Computed values

Compound  Space group  Case  Method  Result  experiment
gallium nitride  -  r2SCAN-optimized structure  r²SCAN with spin-orbit coupling  theoretical band gap 2.35 eV  band gap 3.4 eV (bulk)
tetragonal vanadyl molybdate  P4/n  -  LDA  energy of formation -2.38 eV per atom  -